Simulation summary

MgAg3 (I4/mmm), Cd substituting for Mg, 1 in 8 by LDA (remark: doubtful: it includes the strain energy of another functional's geometry) → substitutional energy 0.5 eV
Mo2Ni3P (P63/mmc), (10-10) surface, 8.1 Å film by PBEsol → mean density of states in a window of roughly ±0.2 eV centred on EF 1.066 states/eV per atom
rock-salt TiC (Fm-3m), neutral Ti vacancy, 32-atom cell by WC → mean density of states in a window of roughly ±0.4 eV centred on EF 0.251 states/eV per atom
FeB-type PtY (Pnma, No. 62), (010) surface, 9.0-Å-thick slab by PBEsol → calculated electronic band gap 0.0 eV
PbGeO4 (Pmn2_1, No. 31) by PW91 (remark: doubtful: it includes the strain energy of another functional's geometry) → formation energy per atom -1.1 eV/atom
YAlO3 (yttrium orthoaluminate) (R-3c, No. 167), Cd dopant on an Al site, dopant: Cd, 25% by mBJ → calculated widest gap in the density of states around EF 5.766 eV, calculated HOMO-LUMO energy gap ΔEHL 0.000 eV
willemite-II silicon nitride, C dopant on a N site, dopant: C, 12.5% by HSE06 (remark: doubtful: the cells may be in different spin or electronic states, so their differences needn't come from the stated change) → calculated widest gap in the density of states around EF 2.742 eV, total spin moment ms of the cell 0.333 μB, highest spin magnetic moment among all atomic sites 0.137 μB; vs lab value: undoped Si3N4 (c (cubic), Fd-3m): band gap 4.8 eV
MoGe (P2_13, No. 198), (001) surface, 7.5-Å-thick slab by PBE → workfunction 4.2 eV
α-quartz germania, (0001) surface, 5.7-Å-thick slab by PBEsol → VBM depth below vacuum 8.2 eV
AlScN2 (R-3m, No. 166), neutral interstitial O atom, 28-atom supercell, elemental reference states by PBEsol → energy of formation 1.0 eV
Mn2GaSi (Pmn21) by PBE → spin polarization near EF -26.95 %, highest spin magnetic moment among all atomic sites 2.252 μB
BiSbSeTe2 (R3m, No. 160) by HSE06 → calculated lowest direct bandgap 0.466 eV
rock-salt cesium chloride, (001) surface, 10.3-Å-thick slab by PET-OMAD-S (machine-learned potential) → surface energy σ 0.1 J/m^2
Al3PAs2 (Imm2) by PW91 (remark: doubtful) → conduction-band effective mass 0.33 m0
TiGe3Si2N8 (Pm, No. 6), C dopant on a N site (site 2 of 8), 1 of 24 replaced by PBE → total spin moment ms of the cell 1 μB, highest spin magnetic moment among all atomic sites 0.614 μB
L21 AlFe2Cr, (110) surface, 7.9-Å-thick slab by PBEsol (remark: doubtful) → surface energy σ 2.7 J/m^2
BiSbS2I2 (Pmn2_1, No. 31), nanosheet, 1-layer by PBE+D4 → hole conductivity effective mass (directional harmonic mean) 0.966 m0
Al2PAs (Pm), Te substituting for As (site 2 of 3), 1 in 6 by SCAN (remark: doubtful) → total spin moment ms of the cell 0.383 μB, highest spin magnetic moment among all atomic sites 0.009 μB
Cu2GeSe3 (copper germanium selenide) (Cm, No. 8), Sb dopant on a Ge site, 1 of 5 replaced by PBE → substitutional energy 0.6 eV
NiFe (P4/mmm) by PBEsol → magnetic moment per atom 1.5 μB per atom; vs lab value: Fe0.5Ni0.5 (alloy, Fm-3m): saturation moment per atom 1.56 μB (single crystal, 300 K, disordered, volume magnetization)
cubic lanthana, Ti dopant on a La site (site 2 of 2), 1 of 16 replaced by SevenNet-l3i5 (machine-learned potential) → substitutional energy 2.1 eV
AlGaIn3P5 (Imm2, No. 44) by SevenNet-0 (machine-learned potential) → minimum optical phonon frequency ω_min at the Γ point (imaginary modes negative) 53.75 1/cm
NiCoSi2 (Pmn2_1, No. 31), (100) surface, 7.9-Å-thick slab by MACE-MPA-0 (machine-learned potential) → surface energy σ 2.0 J/m^2
Zn3Hg2CdSe3Te3 (P31m, No. 157) by PBE0 (remark: doubtful: it includes the strain energy of another functional's geometry) → mixing enthalpy with respect to P3m1 HgZnSeTe and P3m1 CdZnSeTe 0.067 meV per atom
Bi2Sb2Se3Te2S (Pm, No. 6) by PBE+D3(BJ) → mixing enthalpy with respect to Pm Bi2Sb2Se3Te3 and Pm Bi2Sb2Se3S3 -15.03 meV per atom
TaScCO (P-6m2, No. 187), B dopant on a C site, 1 of 8 replaced by PBEsol → lattice parameter a 3.121 angstrom, c 10.78 angstrom, doped-site bond distance d_avg, averaged over the 6 nearest neighbours 2.221 angstrom, per-atom volume change ΔV/V0 0.837 %
ZrO2 (zirconium dioxide) (P4_2/nmc, No. 137) by PBE (remark: doubtful: it includes the strain energy of another functional's geometry) → formation energy per atom -3.4 eV/atom; vs lab value: ZrO2 (monoclinic, P21/c): formation enthalpy -1080 kJ/mol (298 K)
AuLiO (I4/mmm, No. 139), (100) surface, 9.2-Å-thick slab by r2SCAN+SOC → workfunction 6.1 eV
Al3AsP2 (P3m1, No. 156), neutral Al-on-P antisite (site 2 of 2), 24-atom supercell, elemental reference states by LDA (remark: doubtful: it includes the strain energy of another functional's geometry) → energy of formation 3.8 eV
wurtzite zinc sulphide (P6_3mc, No. 186), (11-20) surface, 7.7-Å-thick slab by PBE → electron affinity χ 3.6 eV; vs lab value: ZnS (phase not stated): electron affinity 3.9 eV (300 K)
Bi2AgLiI8 (C2/m, No. 12) by PBE (remark: doubtful) → hole conductivity effective mass (directional harmonic mean) 1.198 m0
Heusler InMnNi2, (110) surface, 6.3-Å-thick slab by RPBE → magnetic moment per atom 1.1 μB per atom